Simulation summary

[DFT (PBEsol)] InAlSb2 (R3m): lowest optical phonon frequency at Γ (imaginary shown as negative) = 38.14 1/cm
[DFT (PBEsol)] Ba₂InO₄ (#139): E_form = -2.10 eV atom⁻¹
[MACE-MPA-0 (machine-learned potential)] Ir3Ni5 (Cmmm): polycrystalline shear modulus in the Voigt-Reuss-Hill approximation = 112.8 GPa, E_VRH = 296.4 GPa, Poisson's ratio from the Hill-averaged bulk and shear moduli = 0.314, v_L (polycrystal) = 5.343 km/s, transverse elastic wave velocity in the polycrystal = 2.784 km/s, elastic-constant Debye temperature T_D = 400.6 K
[HSE06 hybrid DFT] MnIrCoGe (#216): lowest optical phonon frequency at Γ (imaginary shown as negative) = 173.6 1/cm
[HSE06 hybrid DFT] CoFCl (#11), spins up-up-down-down: highest spin magnetic moment among all atomic sites = 2.697 μB, total energy relative to the calculation initialised with parallel magnetic moments = -4.379 meV per Co atom
[PBEsol+DMFT] CuS₂O₇ (#2), at 9 GPa: calculated band gap E_g = 4.88 eV
[BLYP] YCoNi3Sn6 (Cm), -3% biaxial strain in the (001) plane: near-Fermi-level density of states (DOS, window half-width ≈ 0.4 eV) = 0.575 states/eV per atom
[r2SCAN meta-GGA] HfPd₆Sn (#123): E_form = -0.71 eV atom⁻¹
[HLE17] W₂CoPtNi₂ (#99): net spin moment = 0.30 μB per atom
[r2SCAN meta-GGA] InGaSb₂ (#166): a = 4.157 Å, length of lattice vector c = 20.77 Å, theoretical density = 6.862 g/cc, average nearest-neighbor distance = 2.919 Å, d_min(Ga–any atom) = 2.876 Å
[r2SCAN meta-GGA] Mg3Hg2SeTe4 (R3m): orientationally averaged effective hole mass (harmonic average) = 0.227 m_e
[DFT-LDA] TiMn₂Pt (#123), spins up-down-up-down: calculated band gap E_g = 0.00 eV
[DFT (PBEsol)] OsTlBr6 (R-3m), -1.5% uniaxial strain along [11-20]: cell volume per atom = 29.7 Å³ per atom
[HSE06 hybrid DFT] YSi₂ (yttrium disilicide) (#12): calculated band gap E_g = 0.00 eV; vs observed: YSi2 (phase not stated): band gap 0 eV (metallic, no gap)
[MEAM (force field)] Cr₅Mn (#65): compression modulus = 184 GPa
[HSE06 hybrid DFT] Ba2CoKN (P4/mmm): lowest optical phonon frequency at Γ (imaginary shown as negative) = -49.19 1/cm